With r2SCAN, we obtain for the (100) facet of NbMoN (niobium molybdenum nitride) in P4/nmm (6.1 Å slab) an average nearest-neighbor distance ⟨dNN⟩ of 2.084 Å, a distance between the top and bottom atomic planes of the slab of 4.631 Å and a smallest interatomic separation of 1.999 Å.
With r2SCAN, we obtain for the (010) facet of intermetallic Pt5Pd4 in Immm (12.4 Å slab) an average nearest-neighbor distance ⟨dNN⟩ of 2.703 Å, a distance between the top and bottom atomic planes of the slab of 11.20 Å and a smallest interatomic separation of 2.678 Å.